Simulation summary

Within HISS, a C dangling bond (backed by three Si) with N in place of the C near the interface of SiO2 on the polar faces of 4H-SiC (0.9 Å into the 4H-SiC from interface 2, the C face, (000-1), of 4H-SiC against SiO2) (remark: one site in one model; shallow levels aren't counted) is found to have a stable charge across the gap of 4H-SiC of 0.00 e.